First-principles data

Task: estimate the vdW-DF-cx result for SnAg2Ni5 [No. 139] (remark: doubtful: it includes the strain energy of another functional's geometry).
Answer: formation energy 0.1 eV atom⁻¹

Task: estimate the PET-OMat-S (machine-learned potential) result for IrFeLaSi2 [No. 22] (F222 configuration).
Answer: formation energy -0.8 eV atom⁻¹

Q: What does MACE-MPA-0 (machine-learned potential) give for SnZrSc6O2 [No. 8]?
A: The formation energy is -1.4 eV atom⁻¹.

Q: What does SevenNet-0+D3(BJ) (machine-learned potential) give for C16H4F6P2S2 [No. 2]?
A: The formation energy is -0.3 eV atom⁻¹.

Q: What does r²SCAN give for CdCuGe2As4 [No. 82]?
A: The formation energy is -0.1 eV atom⁻¹.

Q: What does PBEsol give for SnKS2 [No. 166]?
A: The formation energy is -0.8 eV atom⁻¹.

Q: What does r2SCAN+rVV10 give for PbAlTe3 [No. 162] (remark: doubtful: it includes the strain energy of another functional's geometry)?
A: The formation energy is -0.2 eV atom⁻¹.

Q: What does PBEsol give for PdBaC2O6 [No. 166]?
A: The formation energy is -1.6 eV atom⁻¹.

Q: What does optB88-vdW give for Sn4LiKCl10 [No. 97]?
A: The formation energy is -1.4 eV atom⁻¹.

Task: estimate the PBEsol result for Sn4InCu2Au [No. 164].
Answer: formation energy -0.1 eV atom⁻¹

Q: What does LDA give for PdPtGe2Si2 [No. 166] (remark: doubtful: it includes the strain energy of another functional's geometry)?
A: The formation energy is -0.3 eV atom⁻¹.

Task: estimate the r2SCAN+rVV10 result for LaAuO3 [Pm-3m].
Answer: formation energy -1.7 eV atom⁻¹

Task: estimate the vdW-DF-cx result for ZrMgAg2SeS3 [No. 6].
Answer: formation energy -1.0 eV atom⁻¹

Q: What does vdW-DF-cx give for BiIrTi6 [No. 200]?
A: The formation energy is -0.4 eV atom⁻¹.

Task: estimate the SevenNet-l3i5 (machine-learned potential) result for FeCo3Pd4Ni6 [Pm].
Answer: formation energy 0.1 eV atom⁻¹

Task: estimate the MACE-MPA-0 (machine-learned potential) result for Ag4SrGe3 [No. 123].
Answer: formation energy -0.2 eV atom⁻¹